Simulation summary

We ran DFT-PBEsol on a neutral Ga vacancy (4-fold site) in SrPtNiGa2 (P4/nmm) (30-atom cell, from the pure elements) and found that its defect formation energy is 1.8 eV.
We ran OFR2 on C substituting for B in Pd13B2 (P-1) (1 in 4) and found that its density of states within about 0.4 eV of the Fermi level is 0.988 states/eV per atom.
When Ca2PdPtIn (C2) is calculated with DFT-HSE06, the volume is 23 Å³/atom.
When a neutral bismuth vacancy (V_Bi) (site 3 of 3) in Ge₄Bi₃InTe₁₀ (Pm, No. 6) (36-atom cell, μi = μi(pure element)) is calculated with DFT-HSE06 (remark: doubtful: it includes the strain energy of another functional's geometry), the defect formation energy is 0.8 eV.
We ran DFT-HSE06 on the (100) face of ordered Hg₀.₄Zn₀.₆S (Imm2, No. 44) (7.8 Å thin film) and found that its theoretical band gap is 2.5 eV.
We ran r2SCAN+D3(BJ)-ATM on Ru₃CuAl₂ (P3̄m1, No. 164) and found that its density of states within about 0.2 eV of the Fermi level is 1.027 states/eV per atom.
We ran SevenNet-0 (machine-learned potential) on LaYMg2Cd4 (P4/mmm) and found that its shear modulus (Hill average) is 12.40 GPa, its Young's modulus (Hill average) is 34.37 GPa, its elastic constant C11 is 69.80 GPa, its elastic constant C12 is 36.16 GPa, its elastic constant C13 is 44.61 GPa and its elastic constant C33 is 61.68 GPa.
When Y₆AsN₂S₂ (C2/m, No. 12) is calculated with DFT-PBEsol, the density of states within about 0.4 eV of the Fermi level is 0.369 states/eV per atom, the shear modulus (Hill average) is 63.11 GPa, the Young's modulus (Hill average) is 156.7 GPa, the Poisson's ratio (Hill average) is 0.242, the longitudinal speed of sound in a polycrystal is 5.882 km/s and the transverse speed of sound in a polycrystal is 3.433 km/s.
When Mn₂Co₃Al (Cmmm, No. 65) is calculated with DFT-PBEsol, the density of states within about 0.2 eV of the Fermi level is 0.432 states/eV per atom, the spin polarisation near the Fermi level is 90.08 % and the largest spin moment on one atom is 2.625 μB.
We ran DFT-r2SCAN on a gallium substitutional on boron (Ga_B) (next to 5 B and 1 C) in boron carbide (B₁₃C₂) (1 of 52 replaced) and found that its lattice constant a is 5.705 Å, its lattice constant c is 12.17 Å, its mean distance from the doped site to its 6 nearest neighbours is 2.073 Å and its change in volume per atom is 2.211 %.
When a neutral Al-on-P antisite (site 2 of 2) in Al5P3Sb2 (Imm2) (50-atom cell) is calculated with DFT-r2SCAN (remark: doubtful: the moment doesn't fit the electron count, so bands are partly filled on this k-mesh), the net spin moment of the cell is 1.25 μB and the largest spin moment on one atom is 0.179 μB.
We ran MACE-MPA-0 (machine-learned potential) on the (110) surface of MgLaYAl (F-43m) (5.3 Å film) and found that its surface energy is 0.8 J/m2.